Computed values

DFT (r2SCAN) run on CsCu2F7 (C2/c) finished: volume per atom = 15.4 Å^3/atom
DFT (r2SCAN) run on Sc2MgRu (P4/mmm) finished: 3d orbital population per Sc atom (occupied states) = 1.9, occupied Sc 3d band center relative to the Fermi level = -1.80 eV, 4d orbital population per Ru atom (occupied states) = 7.5, occupied Ru 4d band center relative to the Fermi level = -2.26 eV
DFT (r2SCAN) run on BaAsTeO6 (P312) finished: average net Bader charge per Ba atom = 1.71 e, average net Bader charge per As atom = 2.82 e, average net Bader charge per Te atom = 2.77 e, average net Bader charge per O atom = -1.22 e
DFT (r2SCAN) run on V2P (P-62m) finished: mean Bader atomic volume of vanadium = 10.2 Å3, mean Bader atomic volume of phosphorus = 17.0 Å3
DFT (r2SCAN) run on HfTi5Pd6 (Cmmm) finished: shortest Ti–Ti distance = 2.71 angstrom, d_NN(Ti–Pd) = 2.74 angstrom, d_NN(Hf–Pd) = 2.81 angstrom
r²SCAN shifted to the HSE06 gap run on Nd2HfS5 (Pnma) finished: RI (long-wavelength limit) = 2.77, electronic dielectric constant = 7.68, n(589 nm) = 3.00, Δn (long-wavelength limit) = 0.071, refractive-index anisotropy at 589 nm = 0.103, lowest photon energy with direct absorption coefficient α_dir ≥ 1 μm⁻¹ = 2.50 eV
r²SCAN+rVV10 run on La3AsS2 (Immm) finished: CIELAB lightness L* = 47, a* value = -12, CIELAB b* = -14, C* (CIELAB color) = 18
r²SCAN+rVV10 run on Nb3ICl7 (P3m1) finished: formation enthalpy = -1.52 eV atom⁻¹
DFT (r2SCAN) run on Y2Pt4Al3Ge (P-4m2) finished: formation enthalpy = -1.15 eV atom⁻¹
r²SCAN+rVV10 run on Sr4BiAsO (I4mm) finished: B/G ratio = 1.47, v_l = 4.03 km s⁻¹, shear wave velocity = 2.41 km s⁻¹, average sound velocity = 2.67 km s⁻¹, Debye temperature = 257 K, lower limit of lattice thermal conductivity = 0.52 W/m-K
r²SCAN+rVV10 run on AuSnF6 (P-1) finished: computed band gap = 1.53 eV
DFT (r2SCAN) run on NaCaRhH6 (F-43m) finished: sodium electric field gradient (V_zz) = 0.00 ×10²¹ V/m², calcium electric field gradient (V_zz) = 0.00 ×10²¹ V/m², rhodium electric field gradient (V_zz) = 0.00 ×10²¹ V/m², hydrogen electric field gradient (V_zz) = 1.00 ×10²¹ V/m², η_Q(H) = 0.16, modulus of the hydrogen nuclear quadrupole coupling e²Qq/h = 0.069 MHz
r²SCAN with spin–orbit coupling run on MgGeP2 (I-42d) finished: energy separation of the spin-split valence bands = 0.00 meV, CB spin splitting = 0.00 meV, conduction-band spin-splitting coefficient α = 0.05 eV Å
r²SCAN+rVV10 run on Y8Ge3TeSe4 (R-3m) finished: unscreened free-electron (Drude) plasma energy = 3.55 eV, energy of the lowest-lying plasmon = 16.07 eV, fraction of incident sunlight absorbed by an opaque specimen = 62 %, luminous transmittance T_lum for a 10 nm thin film = 45 %, spectral width of the hyperbolic regime = 0.00 eV, mean interband ε″ (800–2500 nm) = 4.6
DFT (r2SCAN) run on NaAuS2 (P21/c) finished: d_NN(Au–S) = 2.35 angstrom, d_NN(Na–S) = 2.84 angstrom
DFT (r2SCAN) run on urusovite (CuAlO(AsO4)) finished: mean-field estimate of the ordering temperature = 95 K, Weiss temperature = -82 K, spin wave (SW) bandwidth W_SW = 23 meV, highest magnon speed = 8.0 km s⁻¹